{"compound": "Cu (copper)", "space_group": "No. 225", "system": "[111] compression with full transverse and shear relaxation", "method": "DFT (r2SCAN)", "remark": "past the first instability in r2SCAN", "transverse strain (perpendicular to the load and to [1-10], at 14% compressive strain) [%]": 7.0, "transverse strain (perpendicular to the load and to [1-10], at 16% compressive strain) [%]": 8.9, "transverse strain (perpendicular to the load and to [1-10], at 18% compressive strain) [%]": 11.0, "transverse strain (perpendicular to the load and to [1-10], at 20% compressive strain) [%]": 13.4}
{"compound": "OH-terminated α-cristobalite SiO2(101), 4.9 single SiOH/nm²", "system": "reaction O-H* + SiMe3(NC4H8) → O-SiMe3* + pyrrolidine (first ligand exchange), periodic surface cell, 1.63 nm²", "method": "ωB97M-V//r2SCAN+rVV10 with a CCSD(T) cluster correction", "remark": "not checked against measurements", "adsorption energy before reaction (negative if bound) [eV]": -1.05, "reaction energy (from the separated reactants to the separated products) [eV]": -0.87}
{"compound": "fluorine-terminated bixbyite-type In2O3(111) with a F surface density of 3.4 nm⁻²", "system": "ligand transfer F* + HCl → Cl* + HF, which hands Cl to a top In atom (originally bonded to 3 O and 3 F), 1.78 nm^2 surface supercell", "method": "ωB97M-V//r2SCAN+rVV10", "remark": "not checked against measurements", "adsorption energy before reaction (negative if bound) [eV]": -0.20, "reaction energy (from the separated reactants to the separated products) [eV]": -0.43, "reaction energy (from the separated reactants to the adsorbed products, before desorption) [eV]": -1.43, "desorption energy of the gaseous product [eV]": 1.00}
{"compound": "initially bare wurtzite ZnO(10-10) after replacing 0.7 O per nm² by 2 Cl apiece", "system": "reaction O(surface) + 2 HCl(g) → 2 Cl(surface) + H2O(g), 1.34 nm^2 surface supercell", "method": "rev-vdW-DF2//r2SCAN+rVV10", "remark": "not checked against measurements", "mean reaction energy (from zero up to this coverage) [eV]": -2.25}
{"compound": "TiN(001)/a-Al2O3/TiN(001) stack with 5.2 extra O atoms per nm²", "system": "O atom (bonded to 3 Al at 1.89 to 2.05 Å and 1 Ti at 2.21 Å; 2.3 Å from the defect's centre; 2.1 Å into the amorphous Al2O3 from the electrode's outer plane) at an O vacancy (3.9 Å into the amorphous Al2O3 from the electrode's outer plane) in a stack", "method": "r2SCAN ΔSCF", "remark": "atoms' shifts narrowly missed their lab check; one small model of the interface; the stack has a lower, rebuilt form", "core-level O 1s binding-energy shift (relative to the same atom without the defect) [eV]": 0.57}
{"compound": "C segregated at the Σ7 (21-30)[0001] symmetric tilt grain boundary in hcp Ru", "system": "lowest-energy site, one solute atom per 0.61 nm²", "method": "DFT (r2SCAN)", "shortest C-Ru distance from the solute [Å]": 1.98, "Bader charge of the C solute [e]": -0.79, "Voronoi volume of the C solute [Å³]": 10.0}
{"compound": "gaseous Co(NH2NH)(CO)3", "method": "ωB97M-V//ωB97X-D3(BJ)", "ground-state spin multiplicity": 1}
{"compound": "SiBrI2 + Br⁺ + 2e⁻ channel in the electron ionization of gas-phase SiBr2I2", "method": "r2SCAN-D4//ωB97X-D3(BJ)", "remark": "not checked against measurements", "thermochemical threshold energy at 0 K [eV]": 15.33}
{"compound": "CH3CH(CH2)CH3 transfer from Al(CH3CH(CH2)CH3)3Cl* to RhCl2* forming Al(CH3CH(CH2)CH3)2Cl* and Rh(CH3CH(CH2)CH3)Cl2* on Al/Rh-terminated RhAl(110)", "method": "RPBE//rev-vdW-DF2", "remark": "a much lower path may exist; further bonds break past the saddle", "activation barrier from the separately adsorbed reactants [eV]": 1.31}
{"compound": "reaction cyclo[CH(SiCl2)CHCHCHCH]* → (Cp)* + SiCl2* on Si-terminated NiSi2(111)", "method": "RPBE//rev-vdW-DF2", "remark": "a much lower path may exist", "activation barrier from the adsorbed reactant [eV]": 1.49}
{"compound": "amorphous In-Ga-Zn oxide (In:Ga:Zn = 1:3:6)", "system": "O atom (bonded to 2 Ga and 1 Zn; 3.07 Å from the defect) at an O vacancy (charge +2; the missing O was bonded to 1 Ga and 3 Zn; nearest metals Zn at 2.2 Å, Ga at 2.5 Å, Zn at 2.6 Å, Zn at 2.7 Å and Zn at 3.4 Å)", "method": "LAK on r2SCAN geometries", "remark": "such values missed their lab check; a learned potential made the glass", "quadrupole coupling C_Q of ¹⁷O [MHz]": 5.02}
{"compound": "gaseous ZnHI", "system": "name: hydridoiodozinc", "method": "ωB97X-D3(BJ)", "zero-point energy [eV]": 0.192}
{"compound": "polar orthorhombic (Pca21) Hf0.5Zr0.5O2 with La on 6.25% of the cation sites and Ta on 6.25% of the cation sites", "system": "stress-free, one quasi-random Hf14Zr14La2Ta2O64 cell", "method": "r2SCAN+rVV10", "remark": "not checked against measurements", "Hill bulk modulus [GPa]": 208, "Hill shear modulus [GPa]": 106}
{"compound": "polar orthorhombic (Pca21) HfO2 with Ca on 6.25% of the cation sites and compensating vacancies on 3.12% of the O sites", "system": "(001) film at -2% biaxial strain, one quasi-random Hf30Ca2O62 cell", "method": "r2SCAN+rVV10", "mean Born effective charge of Ca [e]": 2.57, "mean Born effective charge of Hf [e]": 5.14, "mean Born effective charge of O [e]": -2.57}
{"compound": "SiHN(CH3)2* → SiN(CH3)2* + H* on the Si-terminated Mo5Si3(110) surface", "method": "r2SCAN+rVV10//rev-vdW-DF2", "remark": "the same calculation in rev-vdW-DF2 missed its lab check", "activation barrier from the adsorbed reactant [eV]": 0.51}
{"compound": "one added water molecule (whole or as two hydroxyls) in amorphous InGaZnO4 of low density (4.75 g/cm³)", "system": "charge 0, as two hydroxyls, with O bonded to Ga at 1.89 Å, Ga at 2.19 Å, and O bonded to Zn at 1.88 Å, In at 2.20 Å", "method": "DFT (r2SCAN)", "remark": "a learned potential made the glass", "highest harmonic wavenumber of the defect's atoms, with the host held [cm-1]": 3830, "mean Bader charge of that O [e]": -1.25}
{"compound": "WC (tungsten carbide)", "space_group": "No. 187", "system": "vacancy-mediated Ag diffusion, C-site substitutional–vacancy pair, vacancy also on the C site", "method": "PBEsol on r2SCAN geometries", "remark": "not checked against measurements; the host rearranges differently round the pair and the lone vacancy", "solute-vacancy binding energy (positive if they attract) [eV]": 0.71}
{"compound": "shorted capacitor of monoclinic (P21/c) ZrO2 (001) between Si-ended CoSi2(001) electrodes", "system": "8 cation planes thick, clamped to the polar phase's lattice, twofold axis a along the polar phase's long axis, fluorite-type CoSi2 strained to fit the film, abrupt single-domain model", "method": "PBEsol on r2SCAN+rVV10 geometries", "remark": "not checked against measurements", "energy relative to the same capacitor with a polar film [meV per formula unit]": -31, "part of the energy relative to the polar capacitor that comes from the two interfaces and the field [J/m²]": 0.14}
{"compound": "reaction ScOBr(g) + e⁻ → ScBr⁺(g) + O⁻(g) + e⁻", "method": "ωB97M-V//ωB97X-D3(BJ)", "remark": "not checked against measurements; unsure, as CCSD(T) disagrees", "thermochemical threshold energy at 0 K [eV]": 11.95}
{"compound": "WCl(OH) + Cl⁺ + 2e⁻ channel in the electron ionization of gas-phase WCl2(OH)", "method": "r2SCAN-D4//ωB97X-D3(BJ)", "remark": "not checked against measurements; a ground state's spin is unsure", "thermochemical threshold energy at 0 K [eV]": 17.78}
{"compound": "initially bare TiN(100) after replacing 2.8 N per nm² with O", "system": "removal of one surface atom as NO(g), 0.71 nm^2 surface supercell", "method": "r2SCAN+rVV10", "remark": "not checked against measurements; an upper bound", "removal energy (at the easiest site found, with any ligands taken from the surface) [eV]": 10.39}
{"compound": "an isolated pair of neutral He and W atoms", "system": "lowest electronic state found, classical scattering by the repulsive part of the potential, by centre-of-mass energy", "method": "scalar-relativistic ωB97M-V", "remark": "not checked against measurements", "momentum-transfer cross section (at 100 eV) [Å²]": 1.73, "momentum-transfer cross section (at 300 eV) [Å²]": 0.904, "momentum-transfer cross section (at 1000 eV) [Å²]": 0.389, "momentum-transfer cross section (at 3000 eV) [Å²]": 0.156}
{"compound": "amorphous In-Zn oxide (In:Zn = 1:5)", "system": "O atom (bonded to 4 Zn; 2.49 Å from the defect) at interstitial H (charge -1; as H on metal; nearest metals Zn at 1.6 Å, Zn at 1.9 Å, Zn at 2.4 Å, Zn at 2.4 Å and Zn at 2.9 Å)", "method": "LAK on r2SCAN geometries", "remark": "such values missed their lab check; a learned potential made the glass; usually not the lowest form at this charge", "quadrupole coupling C_Q of ¹⁷O [MHz]": 0.94}
{"compound": "amorphous mixed oxide of indium, gallium and zinc in the atomic proportions 2:3:1", "system": "O atom (neighbours Ga at 1.85 Å (which has 4 O), Ga at 1.86 Å (4 O), In at 2.13 Å (5 O); 3.92 Å from the defect) at an O vacancy (charge 0; the missing O was bonded to 1 In and 3 Ga; nearest metals In at 1.8 Å, Ga at 2.0 Å, Ga at 2.3 Å, Ga at 2.3 Å and Zn at 3.5 Å)", "method": "r2SCAN ΔSCF", "remark": "not checked against measurements; a learned potential made the glass", "core-level O 1s binding-energy shift (relative to its element's mean in the defect-free film) [eV]": 0.40}